crystal; space group; theory; remark; V/N [Å^3/atom]
Cu₄S₆SiSn; Cm; r2SCAN; -; 18.7
BiGa₄PSb₂; P4̄2m; PBEsol+D3(BJ); -; 26.2
Pb₈S₈SeSn₂Te; Amm2; HSE06; -; 28.0
NaGaAs (sodium gallium arsenide); C2/m; HSE06; -; 23.4
Ta₂MoWS₈ (tantalum molybdenum tungsten sulfide); Pmm2; r²SCAN+rVV10; -; 18.8
intermetallic Mn₂Au₄Pd₃; C2/m; PBEsol; not the ground state; 15.5
Ca2ZnSi; Fm-3m; r2SCAN; -; 23.5
AlCNNb; P3m1; r2SCAN; -; 12.5
Nb₂TiVO₈ (niobium titanium vanadium oxide); Imm2; PBEsol; -; 11.0
Ti₄Bi₃Sb (titanium bismuth antimonide); R3; PBEsol; -; 20.5
AsSe₅Zr₄; C2/m; r2SCAN; -; 23.8
GeO₃Ta; C2; PBEsol; -; 15.6
RbLiSnBr5Cl; P1; AM05; -; 35.8
intermetallic Ag₆Al; R3̄; MACE-MPA-0 (machine-learned potential); -; 17.6
AlBGaInP₄; Pm; PBEsol; -; 19.1
GaO (gallium(II) oxide); Imm2; PET-OMAD-S (machine-learned potential); -; 15.4